Calculated properties

Compound, Symmetry, Case, Functional, Remark, Result
tetragonal Cu2AuLa3, P4/mmm, -, HSE12, doubtful, density of electronic states g(E) within roughly 0.2 eV on either side of the Fermi level 0.635 states/eV per atom
rhombohedral ordered Si1.5Ge1.5N4, R-3m, -, PET-MAD-S 1.6 (machine-learned potential), without LO-TO splitting, highest-frequency Γ mode without LO–TO splitting 913 1/cm
Ca2AgZn, P4/mmm, -, PBEsol, -, density of electronic states g(E) within roughly 0.2 eV on either side of the Fermi level 0.777 states/eV per atom; Voigt–Reuss–Hill shear modulus 20.05 GPa; aggregate Young's modulus Y (VRH) 51.51 GPa; C11 68.58 GPa; C12 19.95 GPa; C13 31.34 GPa
orthorhombic PdIrSi2, Pmc2_1, -, r2SCAN, -, volume 14.5 Å3/atom
tetragonal V2HfN, P4/nmm, in the TiV2N lattice, r2SCAN, -, minimum optical phonon frequency ω_min at the Γ point (imaginary modes negative) 90.67 1/cm
tetragonal Cu2AuSbS4, I-42m, "uniaxial [001] strain of +2%, laterally clamped", r2SCAN+SOC, -, density of electronic states g(E) within roughly 0.2 eV on either side of the Fermi level 0.119 states/eV per atom
rhombohedral BiTaNa2O6, R3, +1.6% isotropic strain within the (0001) plane, PET-OMat-S (machine-learned potential), -, volume 13.2 Å3/atom
tetragonal ZnNaAs, P4/nmm, -, HSE06, -, volume 20.4 Å3/atom